Crystal, System, Theory, Remark, Result
Al-terminated γ-TiAl(110) with one Al atom replaced by As at a depth of 2.7 Å, indices given with respect to the four-atom unit cell, RPBE on rescaled rev-vdW-DF2 geometries, the same calculation in rev-vdW-DF2 missed its lab check on pure metals, "substitution energy E_sub with AsH3 gas minus 3/2 H2 as the As reservoir and solid Al as the Al reservoir -0.43 eV; solute segregation energy (zero at the corresponding site 5.5 Å deep, negative where this site is more stable) 0.07 eV"
Mg-substituted Nb(110) (one host atom replaced in the top layer), -, rev-vdW-DF2, this method missed its lab check on pure metals, "energy to replace one niobium atom with magnesium using the elemental solids as reservoirs -0.18 eV; solute segregation energy (zero at the corresponding site 4.6 Å deep, negative where this site is more stable) -1.01 eV"
Ge substituting for one Ti atom at a depth of 1.3 Å in Al-terminated Al3Ti(110), off-site relaxation of Ge, BEEF-vdW on rescaled rev-vdW-DF2 geometries, the same calculation in rev-vdW-DF2 missed its lab check on pure metals, "energy to replace one titanium atom with germanium using the elemental solids as reservoirs 2.03 eV; solute segregation energy (zero at the corresponding site 4.0 Å deep, negative where this site is more stable) -0.11 eV"
Sc-substituted Mo(110) (one host atom replaced in the top layer), -, RPBE on rescaled rev-vdW-DF2 geometries, the same calculation in rev-vdW-DF2 missed its lab check on pure metals, "energy to replace one molybdenum atom with scandium using the elemental solids as reservoirs -1.02 eV; solute segregation energy (zero at the corresponding site 4.4 Å deep, negative where this site is more stable) -0.93 eV"
CoAl(110) slab with one Cu atom substituted at the Al site 2.1 Å below its Al/Co-terminated surface, -, RPBE on rescaled rev-vdW-DF2 geometries, the same calculation in rev-vdW-DF2 missed its lab check on pure metals, "energy to replace one aluminum atom with copper using the elemental solids as reservoirs 1.82 eV; solute segregation energy (zero at the corresponding site 4.1 Å deep, negative where this site is more stable) 0.07 eV"
substitutional B at a top-layer Si site of the Si-terminated tetragonal MoSi2(112) surface, off-site relaxation of B, r2SCAN+rVV10 on rescaled rev-vdW-DF2 geometries, the same calculation in rev-vdW-DF2 missed its lab check on pure metals, "substitution energy E_sub with BH3 gas minus 3/2 H2 as the B reservoir and solid Si as the Si reservoir -0.51 eV; solute segregation energy (zero at the corresponding site 4.4 Å deep, negative where this site is more stable) -1.37 eV"
"single Al antisite atom on the Ru sublattice, 4.3 Å beneath the Al-terminated (100) surface of RuAl", -, RPBE on rescaled rev-vdW-DF2 geometries, the same calculation in rev-vdW-DF2 missed its lab check on pure metals, energy to replace one ruthenium atom with aluminum using the elemental solids as reservoirs 0.17 eV
Ge in place of one Ir atom 2.2 Å below the stepped Ir(211) surface, -, BEEF-vdW on rescaled rev-vdW-DF2 geometries, the same calculation in rev-vdW-DF2 missed its lab check on pure metals, "energy to replace one iridium atom with germanium using the elemental solids as reservoirs 0.09 eV; solute segregation energy (zero at the corresponding site 4.6 Å deep, negative where this site is more stable) -0.47 eV"